DFT (r2SCAN) run on Al3RhSi2Th3 (P-62m) finished: formation energy = -0.73 eV per atom
DFT-PBEsol run on CaHgTl (P-6m2) finished: density = 9.55 g/cm³, states at Fermi level = 0.40 per eV per atom
DFT (r2SCAN) run on OsSTe (P2_13) (remark: without LO-TO splitting) finished: highest zone-center phonon = 352 cm⁻¹
DFT (r2SCAN) run on BeCl4CuK (I-4) finished: static dielectric constant = 5.5